Calculated properties

| Formula | Symmetry | Functional | Result |
|---|---|---|---|
| Zr3TiLi4 | I4mm | PET-OMat-S (machine-learned potential) | shear modulus (Hill average) 16.69 GPa; Young's modulus (Hill average) 41.73 GPa; highest zone-centre vibration of the computed cell 338.0 cm⁻¹; energy of mixing from ZrLi and TiLi in the P4/nmm structure 11.80 meV/atom; Poisson's ratio (Hill average) 0.250; longitudinal speed of sound in a polycrystal 3.820 km/s |
| orthorhombic In<sub>2</sub>Al<sub>2</sub>PAs<sub>3</sub> | Pmm2, orthorhombic | DFT-PBEsol | shear modulus (Hill average) 33.73 GPa; Young's modulus (Hill average) 86.63 GPa; Poisson's ratio (Hill average) 0.284; Vickers hardness (empirical estimate) 5.094 GPa; longitudinal speed of sound in a polycrystal 4.966 km/s; transverse speed of sound in a polycrystal 2.728 km/s |
| In2PSb | R3m | PET-OMat-S (machine-learned potential) | shear modulus (Hill average) 20.62 GPa; Young's modulus (Hill average) 53.43 GPa; elastic constant C11 75.37 GPa; elastic constant C12 27.69 GPa; elastic constant C13 24.90 GPa; elastic constant C33 86.52 GPa |
| LuSc3Ga2Al2O12 | R3 | SevenNet-0 (machine-learned potential) | shear modulus (Hill average) 78.43 GPa; Young's modulus (Hill average) 203.8 GPa; elastic constant C11 317.8 GPa; elastic constant C12 154.5 GPa; elastic constant C13 98.76 GPa; elastic constant C33 224.9 GPa |